Simulation summary

GGA-PBEsol run on Q³ α-cristobalite SiO₂(101) surface (4.9 SiOH nm⁻²), band of the antisymmetric In-C stretch of CH3 bonded to In (one mode per cell) at the reacting site after the step O-H* + InMe3 → O-InMe2* + CH4, in-plane cell area of 1.6 nm² (remark: not checked against measurements; the product may have lower forms) finished: IIR per cell (E ⊥ surface) = 0.0 km/mol
GGA-PBEsol run on Si (001) (2×1 phase, H-capped elsewhere), band of the antisymmetric Si-H stretch of SiH3 bonded to Ge (2 modes per cell) at the reacting site after the step SiH3Cl(g) → SiH3* + Cl* (at neighbouring atoms of two dimers in one row (bare Ge and bare Ge)), in-plane cell area of 2.4 nm² (remark: not checked against measurements; the product may have lower forms; rough, from few k-points) finished: sum of the two in-plane components of the infrared intensity per cell = 150 km/mol